- non-crystalline (GeO2)0.62(TiO2)0.22(HfO2)0.1(TeO2)0.06: r²SCAN (remark: a learned potential made the glass) ε_s 9.30
- amorphous In75Si14Sn11 oxide: r²SCAN (remark: a learned potential made the glass) ε_s 15.2
- non-crystalline (ZrO2)0.802(La2O3)0.15(Ta2O5)0.048: r²SCAN (remark: a learned potential made the glass) ε_s 23.5
- non-crystalline (SnO2)0.718(Ga2O3)0.147(In2O3)0.135: r²SCAN (remark: a learned potential made the glass) ε_s 13.8
- non-crystalline (In2O3)0.299(SnO2)0.545(SiO2)0.156: r²SCAN (remark: a learned potential made the glass) ε_s 15.4
- non-crystalline Si0.61La0.39O1.381N0.283: r²SCAN (remark: a learned potential made the glass) ε_s 12.8
- non-crystalline B43N30H27 (at.%, ρ = 2.879 g/cm³): r²SCAN (remark: a learned potential made the glass) ε_s 8.93
- non-crystalline (In2O3)0.342(GeO2)0.349(SiO2)0.309: r²SCAN (remark: a learned potential made the glass) ε_s 11.0
- amorphous Nb51Ti49 oxide: r²SCAN (remark: a learned potential made the glass) ε_s 28.6
- amorphous As26Ge13Se35S26: r²SCAN (remark: a learned potential made the glass) ε_s 9.69
- non-crystalline (HfO2)0.919(Al2O3)0.081: r²SCAN (remark: a learned potential made the glass) ε_s 16.8
- non-crystalline (Al2O3)0.55(MgO)0.45: r²SCAN (remark: a learned potential made the glass) ε_s 8.80